Simulation summary

* C₂H₄N₂S₂ (P2₁/c, No. 14): r2SCAN meta-GGA (remark: doubtful) hole eff. mass (directional harmonic avg.) 1.707 m0
* TiNi6Ge (P4/mmm): PET-OMat-S (machine-learned potential) compression modulus 191 GPa
* Sc4SiGe3 (P-1), P-1 order with 50% unlike pairs: DFT-LDA (remark: doubtful: it includes the strain energy of another functional's geometry) energy per atom referenced to the Cm atomic arrangement -0.391 meV per atom
* Ti₂Ir₅Mn (Amm2, No. 38): BEEF-vdW DOS near E_F (about ±0.2 eV) 0.816 states/eV per atom, spin polarisation near the Fermi level -5.11 %, largest local spin magnetic moment μ_spin 2.951 μB